We ran HSE06 on rhombohedral BaCa₂Mg₂In₂ (112̄0) in R3̄m (7.6 Å film) and found that its computed band gap is 0.00 eV.

We ran PET-OMat-S (machine-learned potential) on the neutral scandium self-interstitial (Scᵢ) in tetragonal ScHfSb in P4/nmm (24-atom cell, from the pure elements) and found that its defect formation energy is 2.75 eV.